Within DFT-r2SCAN, Mg3Rh4Al (I41/amd, no. 141) is found to have a 300 K resistivity of 8-nm-wide square nanowires from r2SCAN, corrected for spin-orbit interaction where applicable of 15.8 μΩ cm, a Drude momentum relaxation time of electrons at 300 K in r2SCAN, with any spin-orbit coupling correction included of 25.6 fs, a phonon-limited resistivity at 77 K from the Ziman formula (r2SCAN, including any spin-orbit correction) of 0.80 μΩ cm, a Drude plasma frequency from r2SCAN, SOC-corrected where applicable of 6.02 eV, a r2SCAN phonon-limited temperature coefficient of resistivity α at 300 K with any correction for spin-orbit coupling of 0.367 % per K and a maximum-to-minimum directional resistivity ratio from r2SCAN with any spin-orbit coupling correction of 1.00.